1. InAl2P3 (Cm), Sn substituting for In (site 2 of 2), 1 in 6: DFT (PBEsol) computed widest gap near the Fermi level 1.165 eV, computed gap between filled and empty levels 0.000 eV
2. BiScSe₂Te (R3m, no. 160), freestanding sheet, 2 ML: PBE+D3(BJ) (remark: doubtful) electron affinity 5.63 eV
3. Re₂C (P6₃/mmc, no. 194), neutral V_Re, C-rich case, periodic cell with 24 atoms: DFT (PBEsol) defect formation energy 4.75 eV
4. NbMoN2 (P-6m2): DFT (PBEsol) lowest optical phonon at the zone centre (negative if imaginary) 162.8 cm⁻¹
5. SnSi₂Ge₃ (Cm, no. 8): DFT (PBE) (remark: doubtful: it includes the strain energy of another functional's geometry) energy of formation 0.09 eV per atom
6. FeWCoNi (Cmme): MACE-MPA-0 (machine-learned potential) bulk modulus 244 GPa
7. CoCuAl (F4̄3m, no. 216), (110) surface plane, 5.8 Å thin film: r2SCAN meta-GGA net moment 0.49 μB per atom
8. BiSbSeTe₂ (Pm, no. 6), freestanding sheet, 2 ML: r2SCAN+D3(BJ) mean electron mass 0.14 electron masses